Compound; Space group; Case; Functional; Remark; Result
monoclinic PdN₆O₁₄(100) surface; P2₁/c; -; r2SCAN+rVV10; -; surface formation energy 0.10 J/m²
tetragonal Sn₁₆Zn₁₅OsSb₃₂; P-4; -; GGA-PBEsol; -; enthalpy of formation 0.02 eV per atom
AgSbSe; Pnma; -; HSE; -; theoretical Eg^dir 0.62 eV
inverse spinel Zn2SnO4; Imma; -; G0W0@r2SCAN, before the exciton; -; one-shot GW bandgap before subtracting the exciton binding energy 3.23 eV
orthorhombic BiSr₂RbO₅; Immm; neutral bismuth vacancy, Bi-rich; r²SCAN; -; defect formation enthalpy ΔHf 6.91 eV
cubic perovskite MgCsF₃; -; -; r²SCAN; -; "ρ 4.82 g/cm3; energy relative to competing phases 48 meV/atom; atomisation energy per atom 4.46 eV per atom"
orthorhombic VSmO₃; -; -; r2SCAN+U+rVV10; -; bulk modulus B 203 GPa
8-MnP₄; -; substitutional iron on the manganese site; the study of a defect (r2SCAN, against HSE06's band edges); -; "formation energy of the defect with the Fermi level at mid-gap, under growth conditions that favour it 0.37 eV; mid-gap defect formation energy minimised over sites and allowed chemical potentials 0.37 eV"
monoclinic ordered Bi₂Se₀.₅S₂.₅; C2/m; -; r2SCAN+rVV10; no self-trapped carrier was found; STH binding energy 0.00 eV
CaGeSe2; Pm; neutral Ge vacancy; r2SCAN+rVV10; -; change in total supercell magnetisation on introducing a vacancy 0.00 μ_B
cubic In₁₆SiAs₁₅; I-43m; -; r2SCAN+rVV10; -; enthalpy of formation -0.31 eV per atom
Ba3WO6; Fm-3m; -; r2SCAN+rVV10; -; enthalpy of formation -2.89 eV per atom